Simulation summary

r2SCAN-D4//ωB97X-D3(BJ) gives the gas-phase dissociative ionization e⁻ + Zr(MeCp)2(OMe) → Zr(MeCp)(OMe) + MeCp⁺ + 2 e⁻ (remark: not checked against measurements; a ground state's spin is unsure) an Eth (thermochemical, 0 K) of 12.01 eV. DFT (r2SCAN) predicts that Si-terminated CoSi2(111) (CaF2 structure) after random C deposition to an areal density of 8.2 atoms/nm² and a post-deposition anneal (configurational average over 2 samples, terminating layer 0.77 Å above the subsurface (Co) layer as cut, surface cell of 147 Å²) has a mean Co–C bond distance across the interface between added atoms and substrate of 2.11 Å and a mean Si–C bond distance across the interface between added atoms and substrate of 1.87 Å. transition-state theory on r2SCAN+rVV10 predicts that the reaction Si-H + NH3 → Si-NH2 + H2 of one molecule with one Si-H bond in hydrogenated amorphous silicon carbide (SiC:H) with 42% H (modelled as Si40C44H60) (at one 1.5 Å bond picked for a low transition state, with the attacked Si bonded to 1 H and 3 C, and the leaving H to 1 Si) (remark: not checked against measurements; the glass is a bond-switching model; other bonds change too; rough, as the saddle's unstable mode wasn't resolved; no tunnelling or back reaction) has a decadic logarithm of the kinetic prefactor in s⁻¹ with the zero-point vibrational term at 25 °C of 11.0, a log10 of the rate constant in s⁻¹ from the pre-reaction complex at 400 °C of -2.5, a base-10 logarithm of the per-bond reaction rate in s⁻¹ under equilibrium with the gas phase (p = 1 bar, T = 400 °C) of -7.3, a decadic logarithm of the kinetic prefactor in s⁻¹ with the zero-point vibrational term at 400 °C of 10.9, a log10 of the rate constant in s⁻¹ from the pre-reaction complex at 900 °C of 3.2 and a base-10 logarithm of the per-bond reaction rate in s⁻¹ under equilibrium with the gas phase (p = 1 bar, T = 900 °C) of -2.1. r2SCAN+SOC + Boltzmann transport with a constant mean free path gives tetragonal LuPt2Si2 [I4/mmm] (relaxed using the r2SCAN functional) (remark: the same calculation in r2SCAN missed its lab check) a 295 K Hall concentration (unsigned, from the mean Hall coefficient) of 3.65 ×10²² cm⁻³ and a Hall mobility per nm of mean free path at 295 K of 1.40 cm² V⁻¹ s⁻¹. DFT (r2SCAN) gives an In atom (neighbours O at 2.14, 2.15, 2.16, 2.17, 2.23 and 2.35 Å; nearest metal In at 2.96 Å; 5.13 Å from the defect) at an O vacancy (charge +1; the missing O was bonded to 1 In, 1 Ga and 2 Zn; nearest metals Ga at 1.9 Å, Zn at 2.2 Å, Zn at 2.3 Å, In at 2.5 Å and Zn at 3.3 Å) in InGaZnO4 in the amorphous phase (remark: a learned potential made the glass; it may ionize in a larger cell; this form is never the stable one in HSE06) a s-projected atomic spin population (PAW sphere) of 0.005 electrons, an α minus β p-electron population in the atom's PAW sphere of 0.002 electrons and an on-site d spin population (PAW sphere) of 0.001 electrons. HSE06 ΔSCF on r2SCAN+rVV10 geometries predicts that a Hf atom (in C6H18HfN3; bonded to 3 N, and to 2 O of the surface) of the adsorbed product of the step O-Hf(NEtMe)3* + NH3 → O-Hf(NH2)(NEtMe)2* + HNEtMe (earlier: Hf(NEtMe)4 binds at O-H and loses NEtMe as HNEtMe) on α-cristobalite SiO2(101) surface with 4.9 single silanol groups per nm² (0.61 nm⁻² coverage) (remark: not checked against measurements; the product may have lower forms; less sure for a transition metal in a compound) has a Hf 4f7/2 binding energy shift relative to Hf bonded to 4 N in gas-phase Hf(NEtMe)4 of 0.92 eV. DFT (r2SCAN) gives an Ga3≡N• dangling bond near the Al2SiO5/GaN(0001) interface (1.1 Å into the GaN from interface 2, the N face, (000-1), of GaN against Al2SiO5, total charge 0, reaction: among the atoms of N• + H2, a step that breaks N-H and forms N-H) (remark: one path at one site in one model; a more direct path may be much lower; not checked against measurements) a transition-state energy relative to the isolated neutral dangling bond and gas-phase H2 of 0.84 eV. r2SCAN with HSE06 band edges gives interstitial Cr in 4H-SiC [P63mc] (remark: a lower state may be missing) a ZPL position for electron capture by a center of charge +2 of 1.93 eV, a structural relaxation energy after a defect of charge +2 captures an electron of 0.30 eV, a mean phonon energy Eph for capture of an electron by the +2 charge state of 95 meV, a Huang–Rhys factor S (lower bound, electron capture, q = +2) of 3.1, a configuration-coordinate crossing-point barrier for electron capture by the +2 charge state of 2.25 eV and a FWHM at 300 K of the luminescence from electron capture by a centre of charge +2 of 0.41 eV. a collision-limit estimate on CCSD(T)//PBE0-D3(BJ) predicts that the gas-phase reaction BiEt3 → BiEt2 + Et (remark: not checked against measurements) has a log10 k∞ (s⁻¹), upper bound, 200 °C of -2.3, a log10 k∞ (s⁻¹), upper bound, 300 °C of 1.6 and a log10 k∞ (s⁻¹), upper bound, 400 °C of 4.4. LAK on r2SCAN geometries gives crystalline germanium (Fd-3m) doped to 1.4×10²¹ cm⁻³ with substitutional boron (3.12 atomic percent) (neutral dopants arranged periodically, fixed undoped r2SCAN cell, without spin-orbit interaction, Ec evaluated at L) (remark: not checked against measurements) a number of mobile holes per impurity atom of 1. transition-state theory on r2SCAN+rVV10 predicts that the reaction Hf(NEtMe)4 → C12H31HfN4* + H* (by C-H scission; Hf(NEtMe)4 = tetrakis(ethylmethylamido)hafnium) at a full inhibitor layer of trimethoxy(propyl)silane (bound by Si(nPr)(OMe)3 → SiC6H15O3* + ½ H2; 1.9 per nm²), less one molecule per cell, on bare Ru(0001) (1.57 nm² cell, gas at 10 Pa) (remark: not checked against measurements; with estimated vibrations) has an Arrhenius activation energy referenced to the adsorbed state at 250 °C of 0.89 eV, a log10 of the pre-exponential factor for the reaction from the adsorbed state in s⁻¹ at 250 °C of 13.1, a lg(k/s⁻¹) for the reaction starting from the adsorbed state, 250 °C of 4.5, a lg(k_rev/s⁻¹), T = 250 °C of 5.0 and a log10 of the reaction probability per surface collision at 250 °C of 0.0. rev-vdW-DF2//r2SCAN+rVV10 gives MoCl5 adsorbed on a full inhibitor layer of trimethoxy(phenyl)silane (bound by SiPh(OMe)3 → SiC9H13O3* + ½ H2; 1.3 per nm²) on Mo(110) (clean surface) (1.54 nm² periodic slab model) (remark: not checked against measurements) an E_ads of the molecule (negative = bound) of -3.35 eV. LAK on r2SCAN geometries gives an O atom (bonded to 1 In and 3 Zn; 2.73 Å from the defect) at interstitial H (charge -1; as H on metal; nearest metals Ga at 1.6 Å, In at 2.2 Å, Zn at 2.5 Å, In at 3.4 Å and Ga at 3.5 Å) in amorphous oxide with a metal composition of In:Ga:Zn = 1:1:4 (remark: such values missed their lab check; a learned potential made the glass; usually not the lowest form at this charge; includes a lasting rearrangement of the glass) a ¹⁷O quadrupolar coupling constant C_Q of -2.09 MHz. DFT (r2SCAN) gives an O atom (bonded to 2 In, 1 Ga and 1 Zn; 2.84 Å from the defect) at interstitial H (charge +1; as a hydroxyl; nearest metals Zn at 2.2 Å, Ga at 2.5 Å, In at 2.7 Å, In at 2.7 Å and In at 2.7 Å) in amorphous In-Ga-Zn oxide (In:Ga:Zn = 5:1:3) (remark: not checked against measurements; a learned potential made the glass; the structure isn't a minimum in HSE06; without the cell's charged background, about 0.2 eV higher per unit of positive charge; with the core hole its sign may differ) an initial-state chemical shift of the O 1s binding energy from its mean in the defect-free film of 0.52 eV and an O 1s BE shift (initial state only, same atom, defective minus pristine) of 0.10 eV. rev-vdW-DF2 gives Al in place of one Si atom in the top plane of the Si-terminated IrSi(011) surface (axes b < a < c) (remark: this method missed its lab check on pure metals) an Al_Si defect formation energy with chemical potentials from solid Al and solid Si of -0.02 eV and a segregation energy ΔE_seg referenced to a like site 4.5 Å beneath the surface (negative values favour this site) of -0.25 eV. HSE06 on r2SCAN geometries predicts that a Ga atom (with a share of the trapped electrons; neighbours O at 1.88, 1.92 and 1.96 Å; nearest metal In at 2.78 Å; 1.61 Å from the defect) at an O vacancy (charge 0; the missing O was bonded to 2 In and 1 Ga; nearest metals Ga at 1.6 Å, In at 2.0 Å, In at 2.6 Å, In at 2.9 Å and In at 3.7 Å) in amorphous In-Ga mixed oxide with a molar In-to-Ga ratio of 3:1 (remark: such values missed their lab check; a learned potential made the glass) has a NQCC C_Q for Ga-71 of -22.8 MHz and a ηQ of 0.49.